Simulation summary

Formula; Symmetry; System; Method; Average nearest-neighbor distance [Å]; Film thickness (nucleus to nucleus) [Å]; min. internuclear distance [Å]
NbGe(001) surface; P213, no. 198; 10.2 Å thick layer; DFT-r2SCAN; 2.646; 8.572; 2.624